Simulation summary

With r2SCAN+rVV10, we obtain for the band of the antisymmetric deformation of CH3 bonded to C (mixed with the antisymmetric deformation of CH3 bonded to N; scissor of CH2 bonded to C and N; 5 modes per cell) at the reacting site before the step (O)2Hf(NEtMe)2* + H2O → (O)2Hf(NEtMe)(OH)* + HNEtMe (earlier: Hf(NEtMe)4 binds at O-H and loses NEtMe as HNEtMe, then the grafted group loses NEtMe as HNEtMe to another O-H) on a-SiO2 terminated by OH at an areal density of 4.1 nm⁻² (1.5 nm² cell) (remark: one small patch, and a learned potential made the glass) a contrib. of named motion to band of 53 %.